{"formula": "BaGaGeH(11-20) surface", "sg": "P3m1", "case": "10.8 Å film", "xc": "HISS+SOC", "ionization potential (IP) [eV]": 3.92}
{"formula": "tetragonal rutile vanadium dioxide(110) surface", "case": "6.4 Å film", "xc": "HSE06", "ionization potential (IP) [eV]": 7.12}
{"formula": "Pt3TeS5", "case": "free-standing 2D crystal", "xc": "HSE06", "remark": "doubtful", "ionization potential (IP) [eV]": 5.81}
{"formula": "NbMnCoGa(110) surface", "sg": "F-43m", "case": "4.2 Å film", "xc": "HISS", "remark": "doubtful", "ionization potential (IP) [eV]": 4.42}
{"formula": "BaHfAs2", "sg": "R-3m", "case": "(11-20) surface, 8.0 Å film", "xc": "PBEsol", "ionization potential (IP) [eV]": 3.43}
{"formula": "Cd2SeTe", "sg": "Pmc21", "case": "(010) surface, 7.7 Å film", "xc": "HSE06", "ionization potential (IP) [eV]": 5.76}
{"formula": "Ga3AlN2As2(010) surface", "sg": "Cm", "case": "8.9 Å film", "xc": "HSE06", "ionization potential (IP) [eV]": 4.99}
{"formula": "GaAl2Te3", "sg": "C2/m", "case": "free-standing 2D crystal, 1 layer", "xc": "HSE06+D3(BJ)", "ionization potential (IP) [eV]": 5.40}